an N dangling bond (backed by two Si and one Ga) with added F near the interface of Si3N4 on the polar faces of GaN, 1.3 Å into the amorphous Si3N4 from interface 1, the Ga face, (0001), of GaN against Si3N4 / hybrid DFT (HSE06) (remark: one site in one model; the site was built around H, so may be tight; a lower structure may be missing; the passivant also bonds to other atoms; not checked against measurements) / binding energy (BE) relative to gas-phase atomic F (E_F − E_VBM = 0 in GaN, positive means bound): 0.72 eV
O dangling bond (backed by one Si) with added F near the interface of SiO2 on the polar faces of 4H-SiC, 3.3 Å deep in amorphous SiO₂ measured from interface 1, SiO₂ on the (0001) Si face of 4H-SiC / HISS (remark: one site in one model; the site was built around H, so may be tight; a lower structure may be missing; the passivant doesn't stay bonded at the defect; the defect moves or rebonds away from this site; its depth differs with its charge; not checked against measurements) / energy released on binding a free F atom, with the defect in charge state -1 both before and after: 4.71 eV / energy gained on binding a free F atom with the Fermi level at the top of the 4H-SiC valence band: 6.61 eV / F removal energy referenced to the free atom at E_F = (E_c + E_v)/2 of 4H-SiC (positive if bound): 4.71 eV / F binding energy relative to the gas-phase atom (positive when bound, electron chemical potential at the 4H-SiC CBM): 4.89 eV
oxygen vacancy with an added fluorine atom near the interface of amorphous Al₂O₃ deposited on β-Ga₂O₃(2̄01), 1.0 Å deep in a-Al₂O₃, measured from interface 2 / HISS (remark: one site in one model; a lower structure may be missing; not checked against measurements) / binding energy (positive if bound) relative to a free F atom (Fermi level at the VBM of β-Ga2O3): 1.80 eV / binding energy (positive if bound) relative to a free F atom (Fermi level at mid-gap of β-Ga2O3): 4.48 eV / binding energy (positive if bound) relative to a free F atom (Fermi level at the CBM of β-Ga2O3): 7.15 eV
SiO2 on Si0.5Ge0.5(001) strained to Si, Si dangling bond (backed by two Si and one Ge, a centre of the Pb family) with added F near the interface, 0.9 Å into the Si0.5Ge0.5 from interface 1 / DFT (r2SCAN) (remark: one site in one model; the site was built around H, so may be tight; a lower structure may be missing; not checked against measurements) / energy released on binding a free F atom, with the defect in charge state 0 both before and after: 5.75 eV / binding energy (BE) relative to gas-phase atomic F (E_F − E_VBM = 0 in Si₀.₅Ge₀.₅, positive means bound): 5.75 eV / fluorine binding energy referenced to the isolated atom (Fermi energy at the center of the Si₀.₅Ge₀.₅ bandgap, positive if favorable): 5.64 eV / energy gain on capture of a neutral F atom from vacuum (Fermi level at the Si₀.₅Ge₀.₅ conduction-band minimum, positive if exothermic): 5.43 eV
a Se vacancy with added F near the interface of amorphous Al2O3 on monolayer WSe2, 1.6 Å into the monolayer WSe2 from interface 1 / HISS (remark: one site in one model; not checked against measurements) / E_bind (free F atom reference, >0 = bound), E_F = E_CBM of single-layer WSe₂: 5.91 eV
N substituting for O, with F added, near the a-SiO₂/a-InGaZnO₄ interface, 3.0 Å deep in a-InGaZnO₄, measured from interface 1 / HISS (remark: one site in one model; includes a wider rearrangement of the stack; its depth differs with its charge; not checked against measurements) / energy released on binding a free F atom, with the defect in charge state +1 both before and after: 3.30 eV
Si₂=N• dangling bond with added F near the polar-face Si₃N₄/Al₀.₂₅Ga₀.₇₅N interface, interface 2 between Al₀.₂₅Ga₀.₇₅N (N face, (0001̄)) and amorphous Si₃N₄, 1.8 Å into the Si₃N₄ / hybrid DFT (HSE06) (remark: one site in one model; the site was built around H, so may be tight; a lower structure may be missing; the passivant doesn't stay bonded at the defect; the defect moves or rebonds away from this site; not checked against measurements) / fluorine binding energy referenced to the isolated atom (Fermi energy at the center of the Al₀.₂₅Ga₀.₇₅N bandgap, positive if favorable): 2.28 eV / energy gain on capture of a neutral F atom from vacuum (Fermi level at the Al₀.₂₅Ga₀.₇₅N conduction-band minimum, positive if exothermic): 4.14 eV
O vacancy–F complex in the interface region of Al₂O₃ on the As-terminated (001) surface of In₀.₅Ga₀.₅As, interface 1 (upper In₀.₅Ga₀.₅As(001), As-terminated, against Al₂O₃) + 1.8 Å into a-Al₂O₃ / HISS (remark: one site in one model; the carrier is trapped on other atoms nearby; not checked against measurements) / energy released on binding a free F atom, with the defect in charge state +1 both before and after: 6.77 eV
an N vacancy with added F near the interface of Al2O3 on GaN(0001), 0.9 Å into the GaN from interface 2, the N face, (000-1), of GaN against Al2O3 / DFT (r2SCAN) (remark: one site in one model; not checked against measurements) / energy released on binding a free F atom, with the defect in charge state +2 both before and after: 6.48 eV / energy released on binding a free F atom, with the defect in charge state +1 both before and after: 4.09 eV / energy released on binding a free F atom, with the defect in charge state 0 both before and after: 5.18 eV / fluorine binding energy referenced to the isolated atom (Fermi energy at the center of the GaN bandgap, positive if favorable): 5.49 eV / energy gain on capture of a neutral F atom from vacuum (Fermi level at the GaN conduction-band minimum, positive if exothermic): 4.80 eV
an As vacancy with added F near the interface of Al2O3 on Ga-terminated GaAs(001), 1.7 Å into the GaAs from interface 1, the upper cation-terminated (001) face of GaAs against Al2O3 / HISS (remark: one site in one model; the defect moves or rebonds away from this site; includes a wider rearrangement of the stack; a lower state of another sort isn't counted; not checked against measurements) / energy released on binding a free F atom, with the defect in charge state +1 both before and after: 4.31 eV / binding energy (BE) relative to gas-phase atomic F (E_F − E_VBM = 0 in GaAs, positive means bound): 5.23 eV
F-decorated V_O near the interface between the (001) face of monoclinic HfO₂ and amorphous SiO₂, 1.5 Å inside the m-HfO₂ layer, measured from interface 1 / HISS (remark: one site in one model; a lower state of another sort isn't counted; not checked against measurements) / binding energy (positive if bound) relative to a free F atom (Fermi level at the VBM of monoclinic HfO2): 3.55 eV / binding energy (positive if bound) relative to a free F atom (Fermi level at mid-gap of monoclinic HfO2): 6.81 eV
V_O with added F near the a-ZrO₂/a-Al₂O₃ interface, 0.9 Å deep in a-Al₂O₃, measured from interface 1 / DFT (r2SCAN) (remark: one site in one model; includes a wider rearrangement of the stack; not checked against measurements) / energy released on binding a free F atom, with the defect in charge state +1 both before and after: 7.18 eV / energy released on binding a free F atom, with the defect in charge state 0 both before and after: 6.31 eV / F binding energy with E_F at the conduction band edge of a-ZrO₂ (free-atom reference, positive = bound): 6.31 eV
an O vacancy with added F near the interface of amorphous Hf0.5Zr0.5O2 on amorphous SiO2, 0.3 Å into the amorphous Hf0.5Zr0.5O2 from interface 1 / DFT (r2SCAN) (remark: one site in one model; not checked against measurements) / energy released on binding a free F atom, with the defect in charge state +1 both before and after: 7.10 eV / energy released on binding a free F atom, with the defect in charge state 0 both before and after: 4.98 eV